- Pd₃S₆Sb₂ (P3̄m1): vdW-DF3-opt2 calculated band gap 0.00 eV
- Ca₂O₅Y₂ (Cmcm): DFT (r2SCAN) calculated band gap 3.99 eV
- Mn2W2O9 (C2/c): hybrid DFT (HSE06) calculated band gap 2.76 eV
- Co₃Ga₂Mn₆SiTi₆ (P3̄m1): DFT (r2SCAN) calculated band gap 0.00 eV
- CCa₂ (Fm3̄m): DFT (r2SCAN) calculated band gap 0.41 eV
- O₅Y₄ (C2/m): DFT (r2SCAN) calculated band gap 0.00 eV
- AgLi₁₂O₂₉Si₆Ti₅ (Cm): hybrid DFT (HSE06) calculated band gap 2.22 eV
- Ga₆Mg₄Te₁₃ (I4̄3m): r2SCANh calculated band gap 1.42 eV
- As₂LaLiSr (P6₃mc): r2SCAN+rVV10 calculated band gap 0.95 eV
- CuCdO2 (P21/m): r2SCAN+U calculated band gap 0.93 eV
- AgGeRu₂ (P6₃/mmc): DFT (r2SCAN) calculated band gap 0.00 eV
- cubic HfO2 (Fm-3m): hybrid DFT (HSE06) calculated band gap 5.41 eV [lab value: HfO2 (phase not stated): band gap = 6.0 eV]